Simulation summary

## Hf2Si2PI (P4mm), +1% uniaxial strain along [001]
AM05 results
remark: doubtful
N(E) within ~0.2 eV of E$_F$: 0.187 states/eV per atom

## CdSnS$_2$ (P4mm)
r2SCAN+rVV10 results
remark: doubtful
N(E) within ~0.2 eV of E$_F$: 0.067 states/eV per atom

## Co$_2$YSi$_2$ (I4/mmm), in the Co$_2$HfSi$_2$ lattice
DFT (PBE) results
N(E) within ~0.2 eV of E$_F$: 0.463 states/eV per atom
intraband plasma frequency ω$_p$ (isotropic average): 4.051 eV
ab-plane unscreened plasma frequency: 3.374 eV
Drude plasma frequency for light polarized along c: 5.144 eV
orientationally averaged ρλ figure of merit: 14.38 10⁻¹⁶ Ω m²
ρλ figure of merit for basal-plane transport: 18.17 10⁻¹⁶ Ω m²

## B20 NiSi (P213), -1.5% uniaxial strain along [111]
DFT-LDA results
remark: doubtful: the average over energy may be far from the value at the Fermi level itself, and can even change the other way
N(E) within ~0.2 eV of E$_F$: 0.338 states/eV per atom

## PtSi (P6$_3$mc)
DFT (PBE) results
N(E) within ~0.2 eV of E$_F$: 0.319 states/eV per atom
isotropic shear modulus μ (Hill approximation): 8.12 GPa
Hill-averaged Young's modulus: 23.73 GPa

## Ti$_3$V$_2$N$_5$ (R-3m), uniaxially strained by +2% along [0001]
r2SCAN meta-GGA results
remark: doubtful
N(E) within ~0.2 eV of E$_F$: 0.493 states/eV per atom
strain-induced change in total energy: 4.512 meV per atom

## TiCr$_2$Ge$_6$ (C222)
BLYP results
N(E) within ~0.2 eV of E$_F$: 0.491 states/eV per atom
spin polarization P close to the Fermi level: 10.01 %
maximum atom-resolved spin moment: 1.617 μB

## Ni4GeSi3 (R3), +2.4% biaxial strain in the (0001) plane
DFT-LDA results
N(E) within ~0.2 eV of E$_F$: 0.364 states/eV per atom